Simulation summary

| formula | symmetry | case | method | remark | surface formation energy [J/m²] |
|---|---|---|---|---|---|
| Mg6GeO8 | Cmmm | (201) surface | r2SCAN meta-GGA | - | 1.25 |
| AlCrO₃(0001) surface | P6₃/mmc, #194 | - | r2SCAN meta-GGA | - | 1.63 |
| As4S3 | Pnma | (201) surface | r2SCAN+rVV10 | - | 0.19 |
| KGaTe₂(110) surface | I4/mcm, #140 | - | r2SCAN+rVV10 | may be polar | 0.80 |
| ZnTi2O4 | R3m | (01-12) surface | r2SCAN meta-GGA | - | 1.05 |
| Cs₂AgNdCl₆(111) surface | Fm-3m, #225 | - | r2SCAN+rVV10 | may be polar | 0.49 |
| CuPaO₄(001) surface | I4/mcm, #140 | - | r2SCAN meta-GGA | may be polar | 1.70 |
| WSi₂N₄(0001) surface | P6₃/mmc, #194 | - | r2SCAN+rVV10 | - | 0.23 |
| hexagonal Laves phase Mn₂Co₃Ge(10-12) surface | - | - | r2SCAN meta-GGA | - | 1.92 |
| Ag₃Ge₅As₄P₂(100) surface | I-42m, #121 | - | r2SCAN meta-GGA | - | 0.93 |
| AgCr₂F₇(011) surface | Imma, #74 | - | r2SCAN meta-GGA | - | 0.70 |
| Bi₂Ge₂S₇(01-1) surface | P1, #1 | - | r2SCAN+rVV10 | - | 0.21 |